Simulation summary

With LDA, we obtain for a neutral Te vacancy in a sheet of SiBiTe3 (30-atom cell) a calculated width of the largest electronic gap close to EF of 0.849 eV and a calculated HOMO-LUMO energy gap ΔEHL of 0.849 eV.

With HSE06, we obtain for a substitutional Ti impurity at the In site (site 1 of 2) in In4Al3N7 (space group I-4m2) (25% Ti) a calculated width of the largest electronic gap close to EF of 2.132 eV and a calculated HOMO-LUMO energy gap ΔEHL of 0.000 eV.